Computed values

Formula  System  Functional  Calculated electronic band gap [eV]
hexagonal antiperovskite Ba$_{3}$NBi  (10$\bar{1}$0) face, 13.5 Å film  AM05  0.61
PdTaNbS6  sheet  LDA  0.00